{"compound": "NaNCO", "space_group": "R3m", "system": "+0.8% uniaxial strain along [0001]", "method": "PBE", "strain-induced change in total energy [meV atom⁻¹]": -0.021, "σ_uniaxial (tensile > 0) [GPa]": 0.591}
{"compound": "WC-type CrC", "system": "-3% biaxial strain in the (0001) plane, other dimensions held", "method": "PBEsol", "average nearest-neighbor distance [Å]": 1.983, "shortest Cr nearest-neighbour distance [Å]": 1.983, "longest Cr–X distance (X = first-shell neighbor) [Å]": 1.983}
{"compound": "Ag3Cu3SnSb", "space_group": "Pmm2", "method": "PBE", "ΔH_f [eV atom⁻¹]": 0.08}
{"compound": "trigonal AuAsTe2", "space_group": "P3m1", "method": "PBEsol", "V/N [A^3/atom]": 30.5}
{"compound": "trigonal ordered In0.25Ga0.75Te", "space_group": "P3m1", "system": "on the lattice of InGa3Se4", "method": "PBE+D3(BJ)", "remark": "doubtful", "elastic tensor component C44 [GPa]": 25.15, "ν_H": 0.321}
{"compound": "tetragonal KIn2CSb", "space_group": "P4mm", "system": "-1.5% biaxial strain in the (001) plane", "method": "PBE", "V/N [A^3/atom]": 29.0}
{"compound": "CdZnFe4O8", "space_group": "Pmmn", "method": "PBE+U", "unit cell dimension a [Å]": 6.020, "b-axis lattice constant [Å]": 10.67, "c-axis length [Å]": 5.195}
{"compound": "Bi2RuFeO6", "space_group": "R3", "method": "PBEsol", "density of states within about 0.2 eV of the Fermi energy [states/eV per atom]": 0.695, "spin polarization P close to the Fermi level [%]": 15.14, "maximum site-projected spin moment [μ_B]": 3.598}
{"compound": "MgZn5O6", "space_group": "P3m1", "system": "-1.5% biaxial strain in the (10-10) plane", "method": "PBEsol", "V/N [A^3/atom]": 11.7}
{"compound": "orthorhombic ordered Al0.5In0.5As0.5Sb0.5", "space_group": "Pmm2", "system": "on the lattice of AlInPSb", "method": "PBEsol", "lowest zone-centre optic mode frequency (negative when imaginary) [cm^-1]": 44.78}
{"compound": "rhombohedral BiAsSeTe2", "space_group": "R3m", "method": "HSE06", "remark": "doubtful: the step to a band edge, which was taken from another method's bands, may not hold here", "computed band gap [eV]": 0.15}
{"compound": "cubic Fe3S4", "space_group": "Fd-3m", "method": "PBE", "density ρ [g/cc]": 4.615, "average nearest-neighbor distance [Å]": 2.190, "unit cell dimension a [Å]": 9.478, "average nearest-neighbor distance at the 4-coordinate S site [Å]": 2.275, "experiment": "density 4.079 g/cm³ (greigite, calculated from X-ray cell), a = 9.876 Å"}
{"compound": "tetragonal LaLuAl2O6", "space_group": "I-42m", "method": "PBE", "m_h* (harmonic average over directions) [m₀]": 1.039}
{"compound": "HAlO2", "system": "atomically thin sheet, +2.4% uniaxial strain in its plane, at right angles to a shortest lattice vector", "method": "PBEsol", "VBM depth below vacuum [eV]": 5.80}
{"compound": "trigonal SrGaGeH", "space_group": "P3m1", "method": "PBE", "elastic tensor component C33 [GPa]": 60.55, "elastic tensor component C44 [GPa]": 33.23, "ν_H": 0.183, "polycrystalline longitudinal sound velocity [km s⁻¹]": 4.400, "transverse sound velocity v_t of the polycrystalline aggregate [km s⁻¹]": 2.740, "elastic Debye temperature θ_D [K]": 330.9}
{"compound": "monoclinic InCu7O4", "space_group": "P2/m", "system": "+3% biaxial strain in the (100) plane, other dimensions held", "method": "PBE", "remark": "doubtful", "m_h* (harmonic average over directions) [m₀]": 1.166, "strain-induced change in total energy [meV atom⁻¹]": 12.23}